{"compound": "InCrF4", "space_group": "P-43m", "method": "LDA+U", "net magnetic moment [μB/atom]": 0.50}